Simulation summary

| Crystal | Symmetry | Case | Theory | Remark | Result |
|---|---|---|---|---|---|
| ordered Mg$_{0.5}$Zn$_{0.5}$O | P$\bar{4}$m2 | N dopant on an O site, 1 of 16 replaced | PBEsol | doubtful: it includes the strain energy of another functional's geometry | substitution energy E$_{sub}$ 5.09 eV |
| BiAlS$_{3}$ | P3m1 | two-dimensional crystal, 2-layer-thick film | PBE+D4 | - | cleaving energy 0.38 J m⁻² |
| Ga$_{2}$Al$_{2}$SbAs$_{3}$ | P$\bar{4}$m2 | Si dopant on a Sb site, 1 of 4 replaced | LDA | doubtful | total magnetization of the cell 0.256 Bohr magnetons; maximum local spin moment 0.116 Bohr magnetons |
| Mg$_{3}$Sn | P6$_{3}$/mmc | - | MACE-MPA-0 (machine-learned potential) | - | min. optical phonon freq. at Γ (imag. as negative) 73.02 cm^-1 |
| ordered Hf$_{0.5}$Ti$_{0.5}$Ge | P2$_{1}$/m | (010) slab, slab thickness = 9.5 Å | PBEsol | - | γ$_{surf}$ 1.72 J m⁻² |
| ZrPtSi | F$\bar{4}$3m | - | GLLB-SC | - | calculated E$_{gap}$ 1.77 eV |
| Hf$_{2}$ZnHgO$_{6}$ | R3 | - | MACE-MPA-0 (machine-learned potential) | - | elastic Debye temperature θ$_{D}$ 253.5 K |
| Mg2GeZnO4 | P2/m | - | revTPSS | - | electron band mass 0.58 m₀ |
| Hf$_{2}$Zr$_{2}$Se$_{5}$S$_{3}$ | - | two-dimensional crystal | HSE06@PBE | - | ionization potential 6.14 eV |
| vanadium aluminum carbide MAX phase | P6$_{3}$/mmc | Mo dopant on a vanadium site, 1 of 16 replaced | rSCAN | doubtful: it includes the strain energy of another functional's geometry | substitution energy E$_{sub}$ 0.68 eV |
| TiTaSi$_{4}$ | F222 | Zr dopant on a Ti site, 1 of 6 replaced | PBE | - | lattice constant a 4.844 Å; lattice constant b 8.372 Å; unit-cell edge length c 8.651 Å; average nearest-neighbor distance at the 14-coordinate dopant site 2.898 Å; per-atom volume change ΔV/V$_{0}$ 1.310 % |
| NbWS$_{3}$Se | P3m1 | Mo dopant on a Nb site, 1 of 4 replaced | PW91 | doubtful | near-Fermi-level density of states (DOS, window half-width ≈ 0.4 eV) 0.324 states/eV per atom |